First-principles data

| compound | space group | system | functional | mean distance to the nearest neighbour [Å] | shortest distance from O to its first shell of neighbours [Å] | longest distance from O to its first shell of neighbours [Å] |
|---|---|---|---|---|---|---|
| ordered MgIn0.5Al1.5O4 | R-3m | -4.5% biaxial strain in the (10-10) plane, other dimensions held | GGA-PBEsol | 1.893 | 1.861 | 2.074 |